Computed values

Formula  Symmetry  Method  Volume [Å³/atom]
CuAuY2  P4/mmm  N12  21.7
Zr2TiS6  C2/m  vdW-DF2  23.7
Ru2LuGeSi  Fmm2  HISS+SOC  16.4
Sn2SSeTe2  Pm  HSE06+D3(BJ)  26.5